Calculated properties

crystal  space group  theory  cell volume per atom [Å³ per atom]
trigonal VReCl6  #149  hybrid DFT (HSE06)  27.9
monoclinic Mn4FeSb5  #12  DFT (r2SCAN)  21.0
hexagonal BaCa(CO3)F2  #194  DFT (r2SCAN)  13.4
tetragonal MoIrPtAl7  #107  DFT (r2SCAN)  16.2